First-principles data

Within LAK on r2SCAN geometries, an H atom (neighbours In at 1.81 Å (which has 4 O), Zn at 1.92 Å (4 O); nearest O at 2.49 and 2.74 Å; H at 2.24 Å) at an O vacancy holding two H (charge 0; as two H on metals; the missing O was bonded to 2 In, 1 Ga and 1 Zn; nearest metals Zn at 1.9 Å, Ga at 2.1 Å, In at 2.5 Å, In at 3.1 Å and In at 3.6 Å) in amorphous oxide with a metal composition of In:Ga:Zn = 3:2:1 (remark: such values missed their lab check, which had only other elements; a learned potential made the glass) is found to have a quadrupole coupling C_Q of ²H of 0.066 MHz and a field-gradient asymmetry η of 0.05. A Ga atom (bonded to 4 O; 2.30 Å from the defect) at interstitial H (charge +1; as a hydroxyl; nearest metals Ga at 2.3 Å, In at 2.6 Å, In at 2.8 Å, In at 3.0 Å and In at 3.0 Å) in amorphous In-Ga oxide (In:Ga = 3:1) was studied in r²SCAN (remark: not checked against measurements; a learned potential made the glass; without the cell's charged background, about 0.2 eV higher per unit of positive charge; with the core hole its sign may differ), where its initial-state Ga 1s binding-energy shift (relative to its element's mean in the defect-free film) equals -0.19 eV and its initial-state Ga 1s binding-energy shift (relative to the same atom without the defect) equals -0.04 eV. an O_3≡Si• defect near the interface of SiO2 on the polar faces of 4H-SiC (4.6 Å into the amorphous SiO2 from interface 1, the Si face, (0001), of 4H-SiC against SiO2, total charge 0, reaction: Si-H + H2O → Si-OH + H2) was studied in r2SCAN+rVV10 (remark: one path at one site in one model; not checked against measurements), where its forward barrier equals 1.83 eV, its reverse barrier equals 2.57 eV and its reaction energy (final less initial state) equals -0.74 eV. the isolated neutral Ga–Rh diatomic system (lowest-energy state found, with respect to the isolated atoms) was studied in scalar-relativistic PBE0 (remark: not checked against measurements), where its interaction energy (1.3 Å apart) equals 35.28 eV, its interaction energy (1.4 Å apart) equals 20.74 eV, its interaction energy (1.5 Å apart) equals 11.56 eV, its interaction energy (1.6 Å apart) equals 5.781 eV, its interaction energy (1.8 Å apart) equals -0.020 eV and its interaction energy (2 Å apart) equals -1.980 eV.